W7Mo (P-4m2); DFT-PBEsol; density of states within about 0.4 eV of the Fermi level: 0.469 states/eV per atom